Calculated properties

With r2SCAN+rVV10, we obtain for MgWMo2Se6 [P-1] (no spin) a crystallographic density Dx of 7.05 g/cc and an atomisation energy per atom of 4.54 eV/atom.